Calculated properties

HSE06 (partly with r2SCAN force constants) + T-matrix and Boltzmann transport run on zinc blende GeSi, gold interstitial, ordered model, q = +1, without phonon-carrier scattering (remark: the same calculation in r2SCAN missed its lab check on dopants that give free carriers; may not be converged in the phonon mesh; the real, disordered material conducts heat much less well; rough, as an atom is too loosely held to be harmonic) finished: defect concentration for a 10% reduction in lattice thermal conductivity at 300 K = 7.1e+17 cm⁻³, defect concentration for a 50% reduction in lattice thermal conductivity at 300 K = 1.6e+19 cm⁻³
r2SCAN + T-matrix and Boltzmann transport run on zinc blende ZnSe, germanium at the zinc position, uncharged (remark: this method missed its lab check) finished: defect concentration for a 10% reduction in lattice thermal conductivity at 300 K = 5e+18 cm⁻³, defect concentration for a 50% reduction in lattice thermal conductivity at 300 K = 1.5e+20 cm⁻³
HSE06 (partly with r2SCAN force constants) + T-matrix and Boltzmann transport run on rutile SnO2 (P42/mnm, #136), copper at the tin position, q = -1, S = 2/2, without phonon–carrier scattering, orientational average (remark: the same calculation in r2SCAN missed its lab check on dopants that give free carriers; the defect's scattering is probably a little low; leaves out scattering by the defect's spin or reorientation) finished: defect concentration for a 10% reduction in lattice thermal conductivity at 300 K = 7.1e+19 cm⁻³
r2SCAN + T-matrix and Boltzmann transport run on c-BAs, sulfur at the arsenic position, neutral charge state with 1 unpaired electron (remark: this method missed its lab check; leaves out scattering by the defect's spin or reorientation) finished: defect concentration for a 10% reduction in lattice thermal conductivity at 300 K = 7.5e+17 cm⁻³, defect concentration for a 50% reduction in lattice thermal conductivity at 300 K = 7.5e+18 cm⁻³
HSE06 (partly with r2SCAN force constants) + T-matrix and Boltzmann transport run on rutile GeO2 (P42/mnm), interstitial H, charge +1, no free-carrier scattering, averaged over directions (remark: the same calculation in r2SCAN missed its lab check on dopants that give free carriers; the defect's scattering is probably a little low) finished: defect concentration for a 10% reduction in lattice thermal conductivity at 300 K = 1.4e+20 cm⁻³
r2SCAN + T-matrix and Boltzmann transport run on cubic diamond (C), sodium interstitial, q = -1, without phonon-carrier scattering (remark: this method missed its lab check on dopants that give free carriers) finished: defect concentration for a 10% reduction in lattice thermal conductivity at 300 K = 1e+18 cm⁻³, defect concentration for a 50% reduction in lattice thermal conductivity at 300 K = 1.3e+19 cm⁻³
PBEsol (partly with r2SCAN force constants) + T-matrix and Boltzmann transport run on 4H-SiC (P63mc, #186), lithium at the carbon position, 4H structure, lithium relaxes away from the quasi-cubic carbon site to resemble an interstitial next to a vacancy, net charge +1, ignoring scattering by free carriers, mean over all directions (remark: the same calculation in r2SCAN missed its lab check on dopants that give free carriers; the defect's scattering is probably a little low; from a small supercell, whose images affect the defect strongly; sensitive to a small gap between the defect's levels) finished: defect concentration for a 10% reduction in lattice thermal conductivity at 300 K = 1.4e+18 cm⁻³, defect concentration for a 50% reduction in lattice thermal conductivity at 300 K = 2.6e+19 cm⁻³
PBEsol (partly with r2SCAN force constants) + T-matrix and Boltzmann transport run on bixbyite In2O3, phosphorus at the oxygen position, charge state +3, P relaxed off-center, resembling an interstitial–vacancy pair, free-carrier scattering neglected (remark: the same calculation in r2SCAN missed its lab check on dopants that give free carriers; the defect's scattering is probably a little low) finished: defect concentration for a 10% reduction in lattice thermal conductivity at 300 K = 6e+18 cm⁻³, defect concentration for a 50% reduction in lattice thermal conductivity at 300 K = 1.1e+20 cm⁻³
HSE06 (partly with r2SCAN force constants) + T-matrix and Boltzmann transport run on GaInZnO4 (R3m, #160), sodium at the indium position, charge-neutral defect, ordered configuration, averaged over crystal directions (remark: the same calculation in r2SCAN missed its lab check; the real, disordered material conducts heat much less well) finished: defect concentration for a 10% reduction in lattice thermal conductivity at 300 K = 1.8e+19 cm⁻³, defect concentration for a 50% reduction in lattice thermal conductivity at 300 K = 3e+20 cm⁻³
PBEsol (partly with r2SCAN force constants) + T-matrix and Boltzmann transport run on wurtzite ZnO, sodium interstitial, direction-averaged, defect charge +1, carrier-phonon scattering not included (remark: the same calculation in r2SCAN missed its lab check on dopants that give free carriers; the defect's scattering is probably a little low) finished: defect concentration for a 10% reduction in lattice thermal conductivity at 300 K = 2.2e+19 cm⁻³, defect concentration for a 50% reduction in lattice thermal conductivity at 300 K = 3.1e+20 cm⁻³
PBEsol (partly with r2SCAN force constants) + T-matrix and Boltzmann transport run on wurtzite AlN (P63mc, #186), arsenic at the aluminum position, q = -1, S = 1/2, no electron-phonon scattering, orientational average (remark: the same calculation in r2SCAN missed its lab check on dopants that give free carriers; the defect's scattering is probably a little low; leaves out scattering by the defect's spin or reorientation; from a small supercell, whose images affect the defect strongly) finished: defect concentration for a 10% reduction in lattice thermal conductivity at 300 K = 1.9e+18 cm⁻³, defect concentration for a 50% reduction in lattice thermal conductivity at 300 K = 3e+19 cm⁻³
r2SCAN + T-matrix and Boltzmann transport run on zinc blende AlP, boron at the phosphorus position, charge state 0, 2 unpaired spins (remark: this method missed its lab check; leaves out scattering by the defect's spin or reorientation; rough, as its electronic state depends on the k-points) finished: defect concentration for a 10% reduction in lattice thermal conductivity at 300 K = 5.3e+18 cm⁻³, defect concentration for a 50% reduction in lattice thermal conductivity at 300 K = 7.3e+19 cm⁻³
HSE06 (partly with r2SCAN force constants) + T-matrix and Boltzmann transport run on zinc blende InP, aluminum interstitial, net charge: +2, unpaired electrons: 1, free-carrier scattering omitted (remark: the same calculation in r2SCAN missed its lab check on dopants that give free carriers; the defect's scattering is probably a little low; leaves out scattering by the defect's spin or reorientation) finished: defect concentration for a 10% reduction in lattice thermal conductivity at 300 K = 3.7e+18 cm⁻³, defect concentration for a 50% reduction in lattice thermal conductivity at 300 K = 5.6e+19 cm⁻³
r2SCAN + T-matrix and Boltzmann transport run on monoclinic HfO2 (P21/c), Cu on Hf's site, charge -2, 1 unpaired electron, Cu relaxed off the site, no free-carrier scattering, averaged over directions (remark: this method missed its lab check on dopants that give free carriers; the defect's scattering is probably a little low; leaves out scattering by the defect's spin or reorientation; the host's anharmonic force constants fit less well than usual) finished: defect concentration for a 10% reduction in lattice thermal conductivity at 300 K = 3.7e+19 cm⁻³, defect concentration for a 50% reduction in lattice thermal conductivity at 300 K = 5.5e+20 cm⁻³
PBEsol (partly with r2SCAN force constants) + T-matrix and Boltzmann transport run on beta-Ga2O3 (C2/m, #12), selenium at the oxygen position, threefold-coordinated O site with two octahedral Ga neighbors, charge state +2, Se relaxed off-site, no free-carrier scattering, direction-averaged (remark: the same calculation in r2SCAN missed its lab check on dopants that give free carriers; the defect's scattering is probably a little low) finished: defect concentration for a 10% reduction in lattice thermal conductivity at 300 K = 2e+19 cm⁻³, defect concentration for a 50% reduction in lattice thermal conductivity at 300 K = 3.1e+20 cm⁻³
PBEsol (partly with r2SCAN force constants) + T-matrix and Boltzmann transport run on wurtzite GaN (P63mc, #186), palladium at the gallium position, charge q = 0, 2S = 3, direction-averaged (remark: the same calculation in r2SCAN missed its lab check; leaves out scattering by the defect's spin or reorientation) finished: defect concentration for a 10% reduction in lattice thermal conductivity at 300 K = 6.2e+18 cm⁻³, defect concentration for a 50% reduction in lattice thermal conductivity at 300 K = 1.1e+20 cm⁻³